Calculated properties

Pb4SnSeTe4 [R-3m] was studied in SOGGA (remark: doubtful), where its conduction-band effective mass equals 0.12 m0.